[r²SCAN] W4Rh5Cu intermetallic (Pmmm, orthorhombic): field gradient Vzz (Cu) = 2.13 ×10²¹ V/m², field gradient's asymmetry (Cu) = 0.33, quadrupole coupling size (Cu) = 11.3 MHz, highest NQR line (Cu) = 5.76 MHz
[r²SCAN] Sr3In2(PO4)4 (P21/c): field gradient Vzz (In) = -2.90 ×10²¹ V/m², field gradient's asymmetry (In) = 0.50, quadrupole coupling size (In) = 54.2 MHz, highest NQR line (In) = 8.84 MHz
[r²SCAN] La14YSn intermetallic (P4/mmm, tetragonal): field gradient Vzz (Sn) = -0.90 ×10²¹ V/m², field gradient's asymmetry (Sn) = 0.00
[r²SCAN] BaPtCuSb2 (P4/nmm): field gradient Vzz (Ba) = 4.27 ×10²¹ V/m², field gradient's asymmetry (Ba) = 0.00, quadrupole coupling size (Ba) = 24.4 MHz, highest NQR line (Ba) = 12.2 MHz, field gradient Vzz (Cu) = -0.39 ×10²¹ V/m², field gradient's asymmetry (Cu) = 0.00
[r²SCAN] Zn2GaO2N (Cmc2_1, orthorhombic): field gradient Vzz (N) = 0.94 ×10²¹ V/m², field gradient's asymmetry (N) = 1, quadrupole coupling size (N) = 0.466 MHz, highest NQR line (N) = 0.466 MHz
[r²SCAN] magnesium aluminum germanide Mg3Al4Ge2 (P-62m, hexagonal): field gradient Vzz (Mg) = 0.17 ×10²¹ V/m², field gradient's asymmetry (Mg) = 0.66, quadrupole coupling size (Mg) = 0.805 MHz, highest NQR line (Mg) = 0.225 MHz, field gradient Vzz (Ge) = -1.45 ×10²¹ V/m², field gradient's asymmetry (Ge) = 0.00
[r2SCAN+rVV10] Fr2MoO2S2 (C2/c, monoclinic): field gradient Vzz (O) = -1.82 ×10²¹ V/m², field gradient's asymmetry (O) = 0.09, quadrupole coupling size (O) = 1.13 MHz, highest NQR line (O) = 0.338 MHz, field gradient Vzz (S) = 3.22 ×10²¹ V/m², field gradient's asymmetry (S) = 0.81
[r²SCAN] Na6CdF12 (R-3): field gradient Vzz (Na) = 1.08 ×10²¹ V/m², field gradient's asymmetry (Na) = 0.17, quadrupole coupling size (Na) = 2.70 MHz, highest NQR line (Na) = 1.36 MHz, field gradient Vzz (Cd) = 6.82 ×10²¹ V/m², field gradient's asymmetry (Cd) = 0.00